Rb2CaMgSb2 (space group P-4m2); SOGGA; formation energy from the elements -0.64 eV atom⁻¹
HgAu5Cu2 (space group I4/mmm); r2SCAN; electronic density of states near the Fermi level (within about 0.4 eV) 0.282 states/eV per atom; maximum zone-centre phonon frequency ω_max of the modelled cell 174.8 cm^-1
monoclinic Ba2BiTaO6; LDA; mean high-frequency relative permittivity 5.653; n∞ (orientational average) 2.378
NiAl4Ge (space group P4/mmm); PET-OMat-S (machine-learned potential); isotropic shear modulus μ (Hill approximation) 35.20 GPa; modulus of elasticity (Hill average) 92.67 GPa; elastic stiffness coefficient c11 145.1 GPa; elastic stiffness coefficient c12 54.32 GPa; elastic stiffness coefficient c13 55.48 GPa; elastic stiffness coefficient c33 136.4 GPa